Computed values

The (100) facet of terbium oxyhydroxide (TbO(OH)) (space group P2_1/m) (outermost layer H, subsurface 2 O, from the bulk band edges) was studied in HSE06 (remark: 4f levels left out), where its electron affinity (EA) equals 0.38 eV.
A dilute Bi dopant in 211 MAX phase Nb2AlC was studied in r²SCAN (remark: it replaces Al; with a chemical potential of -0.49 eV for the replaced atom), where its enthalpy of dissolution of the solute from its elemental form equals 0.89 eV.